DFT results

| formula | symmetry | functional | result |
|---|---|---|---|
| VCr₂Pd₉ | P4/mmm, No. 123 | r²SCAN | PDOS(E_F) of vanadium 3d orbitals per eV per atom of V 1.85; PDOS(E_F) of chromium 3d orbitals per eV per atom of Cr 1.18; PDOS(E_F) of palladium 4d orbitals per eV per atom of Pd 0.79 |
| Mg₆Cu₂Al | Immm, No. 71 | r²SCAN | PDOS(E_F) of copper 3d orbitals per eV per atom of Cu 0.049; PDOS(E_F) of aluminum 3p orbitals per eV per atom of Al 0.47 |
| BaPdP | P2₁3, No. 198 | r²SCAN | PDOS(E_F) of barium 5d orbitals per eV per atom of Ba 0.24; PDOS(E_F) of palladium 4d orbitals per eV per atom of Pd 0.25; PDOS(E_F) of phosphorus 3p orbitals per eV per atom of P 0.36 |
| Ni4PtZn3 | Pmma | r²SCAN | PDOS(E_F) of nickel 3d orbitals per eV per atom of Ni 0.95; PDOS(E_F) of platinum 5d orbitals per eV per atom of Pt 0.80; PDOS(E_F) of zinc 3d orbitals per eV per atom of Zn 0.011 |
| Ba₂SrAg₆ | P6/mmm, No. 191 | r²SCAN | PDOS(E_F) of barium 5d orbitals per eV per atom of Ba 0.51; PDOS(E_F) of strontium 4d orbitals per eV per atom of Sr 0.37; PDOS(E_F) of silver 4d orbitals per eV per atom of Ag 0.022 |
| NdRu₂P₂ | I4/mmm, No. 139 | r²SCAN | PDOS(E_F) of neodymium 5d orbitals per eV per atom of Nd 0.45; PDOS(E_F) of ruthenium 4d orbitals per eV per atom of Ru 0.38; PDOS(E_F) of phosphorus 3p orbitals per eV per atom of P 0.21 |
| SrFeRhGe2 | I-4m2 | r²SCAN | PDOS(E_F) of strontium 4d orbitals per eV per atom of Sr 0.20; PDOS(E_F) of iron 3d orbitals per eV per atom of Fe 0.78; PDOS(E_F) of rhodium 4d orbitals per eV per atom of Rh 0.40; PDOS(E_F) of germanium 4s orbitals per eV per atom of Ge 0.024; PDOS(E_F) of germanium 4p orbitals per eV per atom of Ge 0.21 |
| MnRh2Pt3 | C2/c | r²SCAN | PDOS(E_F) of manganese 3d orbitals per eV per atom of Mn 0.28; PDOS(E_F) of rhodium 4d orbitals per eV per atom of Rh 1.46; PDOS(E_F) of platinum 5d orbitals per eV per atom of Pt 0.89 |
| La₂Rh₄SnP₃ | P4̄m2, No. 115 | r²SCAN | PDOS(E_F) of lanthanum 5d orbitals per eV per atom of La 0.70; PDOS(E_F) of lanthanum 4f orbitals per eV per atom of La 0.11; PDOS(E_F) of rhodium 4d orbitals per eV per atom of Rh 0.77; PDOS(E_F) of tin 5s orbitals per eV per atom of Sn 0.12; PDOS(E_F) of tin 5p orbitals per eV per atom of Sn 0.36; PDOS(E_F) of phosphorus 3p orbitals per eV per atom of P 0.43 |
| Hf₁₀Sn₇ | P3̄1m, No. 162 | r²SCAN | PDOS(E_F) of hafnium 5d orbitals per eV per atom of Hf 0.74; PDOS(E_F) of tin 5s orbitals per eV per atom of Sn 0.006; PDOS(E_F) of tin 5p orbitals per eV per atom of Sn 0.10 |
| ScGe | Immm | r²SCAN | PDOS(E_F) of scandium 3d orbitals per eV per atom of Sc 0.82; PDOS(E_F) of germanium 4s orbitals per eV per atom of Ge 0.029; PDOS(E_F) of germanium 4p orbitals per eV per atom of Ge 0.18 |
| ScSi | Pnma | r²SCAN | PDOS(E_F) of scandium 3d orbitals per eV per atom of Sc 0.68; PDOS(E_F) of silicon 3p orbitals per eV per atom of Si 0.13 |
| Y₈CP₃S₃ | R3̄m, No. 166 | r²SCAN | PDOS(E_F) of yttrium 4d orbitals per eV per atom of Y 0.57; PDOS(E_F) of carbon 2p orbitals per eV per atom of C 0.034; PDOS(E_F) of phosphorus 3p orbitals per eV per atom of P 0.083; PDOS(E_F) of sulfur 3p orbitals per eV per atom of S 0.064 |
| Ca₃Pt₂Ge₃ | Cmcm, No. 63 | r²SCAN | PDOS(E_F) of calcium 3d orbitals per eV per atom of Ca 0.32; PDOS(E_F) of platinum 5d orbitals per eV per atom of Pt 0.32; PDOS(E_F) of germanium 4s orbitals per eV per atom of Ge 0.029; PDOS(E_F) of germanium 4p orbitals per eV per atom of Ge 0.55 |
| AgRh₂S₄ | Fd3̄m, No. 227 | r²SCAN | PDOS(E_F) of silver 4d orbitals per eV per atom of Ag 0.55; PDOS(E_F) of rhodium 4d orbitals per eV per atom of Rh 0.83; PDOS(E_F) of sulfur 3p orbitals per eV per atom of S 0.93 |
| YRuCuSi₂ | I4̄m2, No. 119 | r²SCAN | PDOS(E_F) of yttrium 4d orbitals per eV per atom of Y 0.43; PDOS(E_F) of ruthenium 4d orbitals per eV per atom of Ru 0.87; PDOS(E_F) of copper 3d orbitals per eV per atom of Cu 0.18; PDOS(E_F) of silicon 3p orbitals per eV per atom of Si 0.23 |